Computed values

## Ni2Y4Si3Ge (space group Cm, monoclinic)
rVV10 results
remark: doubtful: it includes the strain energy of another functional's geometry
ΔH_mix relative to Y2NiSi2 (C2/m) and Y2NiGe2 (C2/m): 2.987 meV/atom